Calculated properties

formula & system & theory & remark & ΔE vs. rutile [meV per formula unit] \\
\hline
anatase-phase TiO$_{2}$ in which zirconium replaces 1 of the titanium atoms in 16 formula units & vanishing stress tensor & r²SCAN+rVV10 & this method missed its lab check; these methods wrongly put other TiO2 phases below rutile & -3.5 \\
Y-doped, O-deficient anatase TiO$_{2}$ (2 Y_Ti + 1 V_O in 24 f.u.) & minimum-energy configuration among those examined, at zero applied stress & PBEsol & the same calculation in r2SCAN+rVV10 missed its lab check; the rutile cell can't hold a distortion that may lower it; these methods wrongly put other TiO2 phases below rutile & -65.9 \\
anatase-phase TiO$_{2}$ in which germanium replaces 1 of the titanium atoms in 8 formula units & vanishing stress tensor & LDA & the same calculation in r2SCAN+rVV10 missed its lab check; these methods wrongly put other TiO2 phases below rutile & -12.0 \\
anatase TiO2 with 4 Sn for Ti in 8 formula units & one quasi-random cell, stress-free & LDA & the same calculation in r2SCAN+rVV10 missed its lab check; these methods wrongly put other TiO2 phases below rutile & 102.3 \\
α-PbO$_{2}$ phase of TiO$_{2}$ with 5 tin in place of titanium per 8 formula units & single quasirandom atomic arrangement, relaxed to σ$_{ij}$ = 0 & PBEsol & the same calculation in r2SCAN+rVV10 missed its lab check; these methods wrongly put other TiO2 phases below rutile; the α-PbO2-type cell's phonons weren't tested & -4.7 \\
anatase TiO2 with 1 Y for Ti and 1 interstitial H in 8 formula units & lowest arrangement found, stress-free & LDA & the same calculation in r2SCAN+rVV10 missed its lab check; these methods wrongly put other TiO2 phases below rutile & -23.9 \\
brookite TiO2 with 1 Al for Ti and 1 V for Ti in 8 formula units & minimum-energy configuration among those examined, at zero applied stress & r²SCAN+rVV10 & this method missed its lab check; these methods wrongly put other TiO2 phases below rutile; the brookite cell's phonons weren't tested & -4.4 \\
anatase TiO2 with 1 Be for Ti and 1 interstitial Be in 16 formula units & lowest arrangement found, stress-free & r²SCAN+rVV10 & this method missed its lab check; the rutile cell is partly reconstructed; the rutile cell can't hold a distortion that may lower it; these methods wrongly put other TiO2 phases below rutile & 84.4 \\
brookite TiO$_{2}$:Al (2 Al_Ti + 1 V_O per 8 f.u.) & single quasirandom atomic arrangement, relaxed to σ$_{ij}$ = 0 & PBEsol & the same calculation in r2SCAN+rVV10 missed its lab check; these methods wrongly put other TiO2 phases below rutile; the brookite cell's phonons weren't tested & -42.2 \\
α-PbO$_{2}$-phase TiO$_{2}$ with 1 Sr on the Ti sublattice and 2 F on the O sublattice per 8-f.u. supercell & minimum-energy configuration among those examined, at zero applied stress & HSE06 on r²SCAN+rVV10 geometries & the same calculation in r2SCAN+rVV10 missed its lab check; the α-PbO2-type cell is partly reconstructed; these methods wrongly put other TiO2 phases below rutile; the α-PbO2-type cell's phonons weren't tested & 14.7 \\
anatase TiO2 with 1 Sr for Ti and 2 F for O in 16 formula units & lowest arrangement found, stress-free & LDA & the same calculation in r2SCAN+rVV10 missed its lab check; the rutile cell can't hold a distortion that may lower it; these methods wrongly put other TiO2 phases below rutile & -86.4 \\
brookite TiO2 with 4 Al for Ti and 2 O vacancies in 8 formula units & minimum-energy configuration among those examined, at zero applied stress & HSE06 on r²SCAN+rVV10 geometries & the same calculation in r2SCAN+rVV10 missed its lab check; the rutile cell is probably only metastable; the brookite cell is partly reconstructed; these methods wrongly put other TiO2 phases below rutile; the brookite cell's phonons weren't tested & -196.3 \\
Er-substituted, oxygen-deficient TiO$_{2}$ (α-PbO$_{2}$ type, 2 Ti replaced and 1 O removed per 8 f.u.) & minimum-energy configuration among those examined, at zero applied stress & HSE06 on r²SCAN+rVV10 geometries & the same calculation in r2SCAN+rVV10 missed its lab check; the α-PbO2-type cell is probably only metastable; the α-PbO2-type cell is partly reconstructed; these methods wrongly put other TiO2 phases below rutile; the α-PbO2-type cell's phonons weren't tested & -44.3 \\
α-PbO$_{2}$-phase TiO$_{2}$ with 2 In on the Ti sublattice and 2 Cl on the O sublattice per 8-f.u. supercell & minimum-energy configuration among those examined, at zero applied stress & PBEsol & the same calculation in r2SCAN+rVV10 missed its lab check; the α-PbO2-type cell is partly reconstructed; these methods wrongly put other TiO2 phases below rutile; the α-PbO2-type cell's phonons weren't tested & 12.3 \\
α-PbO$_{2}$ phase of TiO$_{2}$ with 1 silicon in place of titanium per 16 formula units & vanishing stress tensor & PBEsol & the same calculation in r2SCAN+rVV10 missed its lab check; these methods wrongly put other TiO2 phases below rutile; the α-PbO2-type cell's phonons weren't tested & -15.6 \\
α-PbO$_{2}$ phase of TiO$_{2}$ with 6 hafnium in place of titanium per 8 formula units & single quasirandom atomic arrangement, relaxed to σ$_{ij}$ = 0 & PBEsol & the same calculation in r2SCAN+rVV10 missed its lab check; these methods wrongly put other TiO2 phases below rutile; the α-PbO2-type cell's phonons weren't tested & -58.6 \\
Ga/V co-substituted anatase TiO$_{2}$ with 1 Ga and 1 V on the Ti sublattice per 8 f.u. & minimum-energy configuration among those examined, at zero applied stress & PBEsol & the same calculation in r2SCAN+rVV10 missed its lab check; these methods wrongly put other TiO2 phases below rutile & -19.0 \\
TiO$_{2}$ in the brookite structure with substitution of 4 Zr for Ti per 8 f.u. & single quasirandom atomic arrangement, relaxed to σ$_{ij}$ = 0 & LDA & the same calculation in r2SCAN+rVV10 missed its lab check; the brookite cell is partly reconstructed; these methods wrongly put other TiO2 phases below rutile; the brookite cell's phonons weren't tested & -97.0 \\
anatase-phase TiO$_{2}$ in which tin replaces 2 of the titanium atoms in 8 formula units & single quasirandom atomic arrangement, relaxed to σ$_{ij}$ = 0 & PBEsol & the same calculation in r2SCAN+rVV10 missed its lab check; these methods wrongly put other TiO2 phases below rutile & -16.0 \\
TiO$_{2}$ in the brookite structure with substitution of 1 Sn for Ti per 16 f.u. & vanishing stress tensor & PBEsol & the same calculation in r2SCAN+rVV10 missed its lab check; these methods wrongly put other TiO2 phases below rutile; the brookite cell's phonons weren't tested & -30.8 \\
anatase TiO2 with 1 Be for Ti and 2 Ta for Ti in 16 formula units & lowest arrangement found, stress-free & HSE06 on r²SCAN+rVV10 geometries & the same calculation in r2SCAN+rVV10 missed its lab check; the rutile cell is partly reconstructed; the rutile cell can't hold a distortion that may lower it; these methods wrongly put other TiO2 phases below rutile & -43.3 \\
Sb/N co-substituted anatase TiO$_{2}$ with 2 Sb on the Ti sublattice and 2 N on the O sublattice per 8 f.u. & minimum-energy configuration among those examined, at zero applied stress & HSE06 on r²SCAN+rVV10 geometries & the same calculation in r2SCAN+rVV10 missed its lab check; these methods wrongly put other TiO2 phases below rutile & -26.6 \\
Sb/N co-substituted anatase TiO$_{2}$ with 1 Sb on the Ti sublattice and 1 N on the O sublattice per 8 f.u. & minimum-energy configuration among those examined, at zero applied stress & HSE06 on r²SCAN+rVV10 geometries & the same calculation in r2SCAN+rVV10 missed its lab check; these methods wrongly put other TiO2 phases below rutile & -49.0 \\
anatase-phase TiO$_{2}$ in which 2 Ga and 1 W replace Ti atoms in a cell of 8 formula units & minimum-energy configuration among those examined, at zero applied stress & r²SCAN+rVV10 & this method missed its lab check; these methods wrongly put other TiO2 phases below rutile & 39.2 \\